First-principles data

Q: What does AM05 give for Hg2SiTe4 (No. 121)?
A: The c33 is 34.56 GPa, the c44 is 20.99 GPa, the Voigt-Reuss-Hill Poisson ratio ν_VRH is 0.281, the polycrystalline longitudinal elastic wave velocity v_l is 2.607 km/s, the shear sound speed (polycrystalline) is 1.438 km/s and the θ_D from the mean sound velocity is 147.1 K.

Q: What does r²SCAN+D3(BJ) give for C14N2H6SeO (No. 1)?
A: The ρ_calc is 1.983 g cm⁻³, the ⟨d_NN⟩ is 1.238 Å, the length of lattice vector a is 3.825 Å, the b-axis length is 5.987 Å, the lattice parameter c is 11.41 Å and the average O-site bond length (2 nearest neighbors) is 1.381 Å.

Q: What does GLLB-SC give for nitrogen (N) (No. 194) (+2% biaxial strain in the (0001) plane) (remark: doubtful)?
A: The directional harmonic mean hole mass ⟨1/m_h*⟩⁻¹ is 3.348 m0.

Q: What does HSE06 give for Mg2Hg3ZnS6 (No. 156) (at 1 GPa)?
A: The V/N is 23.5 A^3/atom.

Q: What does PBEsol give for RuPt6Ni (No. 123) (on the lattice of RuIr6Ni) (remark: doubtful)?
A: The magnetization M is 0.08 Bohr magnetons per atom.

Q: What does r²SCAN+SOC give for CaPt6B2 (P6/mmm) (at 4.5 GPa)?
A: The V/N is 15.9 A^3/atom.

Q: What does r²SCAN+D3(BJ)-ATM give for NbP2 (C2/m) (+2% biaxial strain in the (001) plane)?
A: The V/N is 16.3 A^3/atom.

Task: estimate the LDA result for ordered NaSe0.5S0.5 (No. 186) (-0.8% biaxial strain in the (10-10) plane).
Answer: V/N 21.6 A^3/atom

Q: What does r2SCAN give for Ti5In2 (No. 12) (-2% uniaxial strain along [001])?
A: The V/N is 18.1 A^3/atom.

Q: What does PBEsol give for ZrMn6AlIn3Sn2 (No. 187) (spins ferromagnetic)?
A: The formation energy from the elements is -0.01 eV per atom.

Q: What does HSE06 give for triclinic magnesium pyrovanadate (+3% biaxial strain in the (001) plane, other dimensions held)?
A: The computed energy gap is 4.59 eV.

Q: What does B3LYP give for BCl3 (P63/m) (at 8 GPa)?
A: The computed smallest direct gap is 5.964 eV.

Task: estimate the r2SCAN result for Pt6ZnSb (P4/mmm) (+1.2% biaxial strain in the (001) plane).
Answer: length of lattice vector a 4.015 Å, lattice parameter c 7.839 Å, ρ_calc 17.84 g cm⁻³, ⟨d_NN⟩ 2.776 Å, minimum first-shell coordination distance d_min of Zn 2.754 Å and d_max from Zn to its first coordination shell 2.839 Å

Task: estimate the LDA result for Pd6AlBi (No. 38).
Answer: computed energy gap 0.00 eV

Q: What does PET-OMat-S (machine-learned potential) give for U2RhCd8 (No. 123)?
A: The frequency of the lowest Γ-point optical mode (negative values denote imaginary frequencies) is -60.79 cm^-1.

Q: What does r2SCAN give for VC (P-6m2)?
A: The ρ_calc is 5.625 g cm⁻³, the ⟨d_NN⟩ is 2.112 Å, the length of lattice vector a is 2.838 Å, the lattice parameter c is 2.664 Å and the average V-site bond length (6 nearest neighbors) is 2.112 Å.
In experiments on VC (cubic, Fm-3m), the density is 5.71 g/cm³.

Q: What does PBEsol give for NbCu7 (No. 225) (-1.6% biaxial strain in the (001) plane) (remark: doubtful: the cells may be in different spin or electronic states, so their differences needn't come from the stated change)?
A: The ΔE vs. the undeformed cell is -1.041 meV per atom and the mean in-plane stress σ_∥ (positive = tensile) is -2.941 GPa.

Q: What does SevenNet-l3i5 (machine-learned potential) give for Pd7Cu (I4/mmm) (on the lattice of Ag7Cu)?
A: The c44 is 32.65 GPa, the Voigt-Reuss-Hill Poisson ratio ν_VRH is 0.345, the polycrystalline longitudinal elastic wave velocity v_l is 3.025 km/s, the shear sound speed (polycrystalline) is 1.472 km/s and the θ_D from the mean sound velocity is 190.2 K.

Task: estimate the rVV10 result for C16H8N2 (No. 2).
Answer: computed smallest direct gap 1.439 eV

Q: What does OFR2 give for Hf3PbO (No. 63)?
A: The formation energy from the elements is -1.02 eV per atom.

Task: estimate the HSE06 result for TiSn3S4Te4 (C2) (remark: doubtful: it includes the strain energy of another functional's geometry).
Answer: formation energy from the elements -0.42 eV per atom

Task: estimate the HSE06 result for YNbSe4 (No. 88) (at 6 GPa).
Answer: computed smallest direct gap 1.015 eV

Q: What does r2SCAN give for InGaAl3Sb5 (No. 8) (+1.6% biaxial strain in the (001) plane, other dimensions held)?
A: The ⟨d_NN⟩ is 2.710 Å, the minimum first-shell coordination distance d_min of In is 2.824 Å and the d_max from In to its first coordination shell is 2.861 Å.

Q: What does r2SCAN give for post-perovskite CaPtO3?
A: The d_max from O to its first coordination shell is 2.054 Å.